the MoNb$_2$Ti(110) surface (space group Fm$\bar{3}$m) (4.5 Å slab) was studied in PBEsol+DMFT, where its largest lasting moment of a d shell in the paramagnet equals 0.212 μB, its largest instantaneous moment of a d shell equals 1.783 μB and its mass enhancement of the quasiparticles equals 1.163.
Within GGA-PBEsol, AlCaF$_6$ (space group Fm$\bar{3}$m) is found to have a density of states within about 0.4 eV of the Fermi level of 1.058 states/eV per atom.
W$_4$Ta$_2$Ti (space group C2/m) was studied in GGA-PBEsol, where its calculated band gap equals 0.00 eV.
Within r2SCAN+rVV10, Pt replacing Ru (PtRu) in ZnCoRuTa (space group F$\bar{4}$3m) (1 of 8 replaced) is found to have a substitution energy of 0.06 eV.
Mg substituting for Li in LiLuNiGe (space group F-43m) (1 in 8) was studied in r²SCAN, where its calculated gap between filled and empty levels equals 0.000 eV.
the NiCoBaP$_2$(100) surface (space group I$\bar{4}$m2) (3.8 Å slab) was studied in MACE-MPA-0 (machine-learned potential), where its surface energy equals 0.94 J/m2.
Within GGA-PBEsol, a thin film exposing the (111) face of Ti$_3$Te (thickness ~7 Å, Sn replacing the outermost Ti atoms) is found to have a density of states within about 0.2 eV of the Fermi level of 0.828 states/eV per atom.
A neutral Nb vacancy (site 1 of 4) in Nb4MoCN4 (space group P3m1) (40-atom cell, from the pure elements) was studied in r2SCAN+D3(BJ)-ATM+SOC (remark: doubtful: it includes the strain energy of another functional's geometry), where its defect formation energy equals 4.36 eV.
Neutral W on the Hf site (WHf) in WHfN (space group P3m1) (27-site supercell, all Δμ = 0 relative to the elemental phases) was studied in HSE (remark: doubtful: it includes the strain energy of another functional's geometry), where its defect formation energy equals 2.36 eV.
Within r²SCAN, Rb$_2$TeBr$_2$Cl$_2$I$_2$ (space group C2/m) is found to have a transverse speed of sound in a polycrystal of 1.130 km/s and an elastic Debye temperature of 112.1 K.
Within r²SCAN, a neutral Al vacancy (site 7 of 8) in Ti3CuAl8 (space group Imm2) (24-atom cell) is found to have a mean outward shift of the defect site's first shell of neighbours of -0.006 Å and a largest shift of a host atom of 0.109 Å.
W$_2$TiHfO$_8$ (space group Cm) was studied in r²SCAN, where its mean distance from Hf to its 6 nearest neighbours equals 2.089 Å and its mean distance from Ti to its 6 nearest neighbours equals 2.047 Å.
Within HSE03, a thin film exposing the (010) face of Sc$_3$Sb$_2$Te (parent-cubic {110} orientation, thickness of about 12 Å, with replacement of the outermost antimony by bismuth) is found to have a work function of 3.93 eV.
Within GGA-PBEsol, the (100) surface of RhAg2Zn5 (space group I4/mmm) (3.9 Å film) is found to have a work function of 4.12 eV.
Within r²SCAN, Sn replacing Mo (SnMo) in MoNbZrN$_3$ (space group P$\bar{3}$m1) (1 of 8 replaced) is found to have a lattice constant a of 3.017 Å, a lattice constant c of 16.77 Å, a mean distance from the doped site to its 6 nearest neighbours of 2.354 Å and a change in volume per atom of 1.491 %.
Within GGA-PBEsol, a neutral B interstitial in TaNbMo2C2 (space group P3m1) (24-atom cell) is found to have a density of states within about 0.4 eV of the Fermi level of 0.408 states/eV per atom.